Computed values

Ru self-diffusion along the coincidence interface of Ru(0001) with Ti(0001), matched at 16:13 surface cells, rotated by 13.9°, Ti strained by 2.2% and 2.2% / r2SCAN (remark: this method missed its lab check; an idealized interface; metastable, as the host can rebuild around the defect) / V_Ru migration barrier along [2-1-10]: 1.34 eV / V_Ru migration barrier along [01-10]: 1.34 eV / migration energy of the Ru self-interstitial atom (SIA) in the [2-1-10] direction: 0.63 eV / migration energy of the Ru self-interstitial atom (SIA) in the [01-10] direction: 0.63 eV
reaction Co(tmeda)Cl* + AlH(CH3)2Cl* → Co(tmeda)(CH3)Cl* + AlH(CH3)Cl* on Al/Co-terminated CoAl(110), tmeda: tetramethylethylenediamine / optB88-vdW//rev-vdW-DF2 (remark: this method puts whole depositions too far uphill) / reaction energy at infinite separation of the adsorbed species: 0.17 eV
In-Ga-Zn oxide (amorphous, 4:1:1 metal atomic ratio), O atom (bonded to 4 In; 2.83 Å from the defect) at an O vacancy holding one H (charge +1; as H on metal; the missing O was bonded to 4 In; nearest metals In at 2.0 Å, In at 2.1 Å, In at 2.2 Å, In at 2.8 Å and In at 3.7 Å) / r2SCAN (remark: not checked against measurements; a learned potential made the glass; without the cell's charged background, about 0.2 eV higher per unit of positive charge; with the core hole its sign may differ) / O 1s binding energy shift in the initial-state approximation, relative to the O mean in the pristine film: 0.69 eV / initial-state ΔBE(O 1s) vs. the same atom without the defect: -0.02 eV
antiferrodistortive STO, oxygen–strontium divacancy (Va_O–Va_Sr), charge +1, spin 1/2, on the O site with 4 Sr and 2 Ti at a mean 2.49 Å, about C1 symmetry, nucleus: Sr with 12 O at 2.64 to 2.96 Å, 2.94 Å from the atom with the most spin / DD-PBE0 on HSE06 geometries (remark: this charge is never the stable one; some of the distortion may be the host's own) / ⁸⁷Sr quadrupolar coupling constant CQ: -19.0 MHz / spin density integrated over the atom's Voronoi cell: -0.003 electrons
a-InGaZnO4 model prepared by cooling at 3 K/ps, Ga atom (bonded to 4 O; to 5 O without the defect; 2.45 Å from the defect) at an O vacancy (charge 0; the missing O was bonded to 2 Ga and 2 Zn; nearest metals Ga at 1.5 Å, Zn at 1.8 Å, Zn at 1.9 Å, Ga at 2.4 Å and Zn at 3.5 Å) / HSE06 on r2SCAN geometries (remark: such values missed their lab check; a learned potential made the glass) / ⁷¹Ga QCC (C_Q): -12.4 MHz
pristine AlN(10-10), C atom (in C2H7Si; bonded to 3 H and Si; one of 2 alike) of reacted SiHMe3 (split into C2H7Si (on Al and N) and CH3 (on Al)), θ = 1.08 nm⁻² / r2SCAN+rVV10 (remark: other products may be lower) / d_C-H: 1.09 Å / d_C-Si: 1.86 Å / z − z(top heavy atom of the adsorbate-free surface): 2.8 Å
reaction of the SiO2 model cluster Si(OH)3-OSi(OH)3 with OH⁻ and N(CH3)4⁺ in water that breaks the Si–O bond, with 3 extra water molecules treated explicitly, 1 mol L⁻¹ preassembled etchant, via an associative pathway / ωB97M-V/SMD//B3LYP-D4 (remark: this method missed its lab check) / complexation free energy at 25 °C (reactant complex minus separated reactants): -35.5 kJ/mol / free energy of TS1 with respect to the isolated reactants at 25 °C (Si–O formation with 2 H transfers): 22.8 kJ/mol / relative Gibbs energy of the intermediate adduct (25 °C, separated reactants taken as zero): -12.0 kJ/mol / ΔG_TS2 relative to the free reactants (Si-O breaking, T = 25 °C): 9.1 kJ/mol / product-complex free energy at 25 °C, referenced to the free reactants: -20.9 kJ/mol
In substituting for one Nb atom at a depth of 4.1 Å in Si-terminated NbSi2(10-12) / BEEF-vdW on rescaled rev-vdW-DF2 geometries (remark: the same calculation in rev-vdW-DF2 missed its lab check on pure metals) / substitutional incorporation energy (In source: gaseous InH3 minus 3/2 H2, Nb sink: crystalline Nb): 2.37 eV
oxidation by aqueous H2O2 of the Si–Si bond in silicon modeled as a SiH2(OH)–SiH2OH cluster, 3 additional explicit water molecules, 1 M etchant, stepwise oxidation / ωB97M-V/C-PCM//B3LYP-D4 (remark: this method missed its lab check; in ωB97M-V/SMD it lies below a neighboring minimum, so is no barrier from that side) / free energy of TS1 with respect to the isolated reactants at 25 °C (Si–O formation with 3 H transfers): 81.3 kJ/mol / ΔG‡ of TS2 (2 H transfers) measured from the separated reactants at 25 °C: 82.7 kJ/mol
Co2ScSi2 [#139] / PBEsol + Boltzmann transport (remark: the same calculation in r2SCAN missed its lab check) / ρa(673 K), phonon-limited: 52.1 μΩ·cm / phonon-limited electrical resistivity along c at 673 K: 24.6 μΩ·cm / phonon-limited electrical resistivity at 673 K, averaged over directions: 38.0 μΩ·cm
W (tungsten) [#229], relaxed [100] tensile loading at a fixed hydrostatic pressure of −2 GPa, stress and strain measured from equilibrium at that pressure / r2SCAN / ρv² of the slowest elastic wave at 12.5% elongation: 28.7 GPa
MgO (magnesium oxide) [#225], N–vacancy complex (N_O–Va_O), ground-state configuration in each charge state / DD-r2SCAN (remark: not checked against measurements) / defect relaxation volume in charge state +1 at EF = E_VBM: 7.3 Å^3 / trace of the relaxation volume tensor for q = +1, EF at the CBM: 17.6 Å^3 / minimum dE_f/dε over defect orientations for biaxial tensile strain in the (001) plane, q = +1, EF at the VBM: -127 meV/% / max. slope of formation energy vs. (001) biaxial tensile strain across orientational variants of the defect, q = +1, EF = VBM: -90 meV/% / dE_f/dε for uniaxial stress ∥ [110] (ε > 0 in tension, q = +1, EF = E_VBM, min. over orientations): -60 meV/% / max ∂E_form/∂ε for [110] uniaxial stress, tension positive, maximum taken over orientations, charge state q = +1, εF = VBM: -25 meV/%
the reaction Ti(N(CH3)2)* → Ti* + N(CH3)2* on Al-terminated Al3Ti(110) / harmonic transition-state theory on RPBE//rev-vdW-DF2 (remark: the program warned about an electronic state) / log10 of the forward rate constant in s⁻¹ at 200 °C: 3.7 / log10 of the forward rate constant in s⁻¹ at 300 °C: 5.2 / log10 of the forward rate constant in s⁻¹ at 400 °C: 6.4 / log10(k_rev/s⁻¹) at 300 °C, per site at unit coverages: 9.3
4H-SiC (P63mc) at a substitutional Sb doping level of 7.6×10²⁰/cm³ (1.56% of C lattice sites), uncharged dopants in a regular array, each on a hexagonal site next to 4 silicon atoms, r2SCAN lattice as before doping, 3m symmetry at the dopant, SOC ignored / HSE06 on r2SCAN geometries (remark: not checked against measurements; another form is close in energy, and other methods may prefer it) / energy shift on doping of the lowest component of the split conduction band minimum: -0.424 eV / CB-edge spectral weight in the lowest split level: 23 % / E(2nd-lowest split CBM level, doped) − E_CBM(undoped): -0.070 eV / spectral weight of the second-lowest level of the split conduction band edge: 8 % / ΔE on doping (3rd-lowest sublevel of the split CB edge): 0.001 eV / spectral weight of the third-lowest level into which the conduction band edge splits: 66 %
the reaction SiH3OC(CH3)(CHC(CH3)(O))* → SiH2OC(CH3)(CHC(CH3)(O))* + H* on Rh(211) / r2SCAN+rVV10//rev-vdW-DF2 (remark: not checked against measurements; a lower, chelated state may have been missed; the slab's lower magnetic state isn't used) / reaction energy at infinite separation of the adsorbed species: -2.23 eV
reaction MoCp(CO)2(NO)(g) + 5 O2(g) → Mo(s) + 6 CO2(g) + CO(g) + 5/2 H2(g) + 1/2 N2(g) / ωB97M(2) with measured sublimation enthalpies (remark: the same calculation in ωB97M-V missed its lab check) / reaction enthalpy at 298 K: -22.65 eV